1. TiZn2Ga (space group P4/mmm), (111) slab: r²SCAN γ_surf 1.7 J m-2